First-principles data

K₆InTe₄Cl in P6₃mc, No. 186, Bi substituting for Te (Bi_Te) (4-fold site), on 1 of 16 sublattice sites / DFT (PBEsol) / net spin magnetization integrated over the cell 1 μB / maximum site-projected spin moment 0.331 μB
Ag₄Sn (110) in I4/m, No. 87, film thickness 4.6 Å / PET-MAD-S 1.6 (machine-learned potential) / surface energy per unit area 1.02 J m⁻²
Y₆C₂NTe₃, (010) film, film thickness ca. 11 Å, Miller–Bravais indices {11-20} in the hexagonal parent, S substitution at the outermost Te positions / r2SCAN meta-GGA / work function φ 2.94 eV
MgZn₃SeTe₃ in Pmm2, No. 25, neutral antisite Zn on the Mg sublattice (Zn_Mg), 32-atom simulation cell, with respect to the elemental phases / PET-OMat-S (machine-learned potential) / defect formation enthalpy ΔHf 0.97 eV
Ag₆Cu in Fmmm, No. 69 / EAM (force field) / mean atomic volume 16.5 Å^3/atom
Ca2PtGe2 in C2/m, neutral Pt-on-Ge antisite (9-fold site), 30-atom cell / optB88-vdW / DOS near EF (about ±0.4 eV) 0.441 states/eV per atom
Cd2Hg2MgZn5Se10 in Pm / PET-OMAD-S (machine-learned potential) / incompressibility 55 GPa
Zr4RuRh in P4/mmm, neutral Zr-on-Rh antisite, 24-atom cell, from the pure elements / r²SCAN+rVV10 (remark: doubtful: it includes the strain energy of another functional's geometry) / defect formation enthalpy ΔHf 2.70 eV